First-principles data

intermetallic BaGa₂Au₃ (P3̄m1) / PET-OMAD-S (machine-learned potential) (remark: doubtful: the cell and its end members may not have kept one structure) / ΔH_mix relative to BaGa₅ (P6/mmm) and BaAu₅ (P6/mmm) -190.8 meV/atom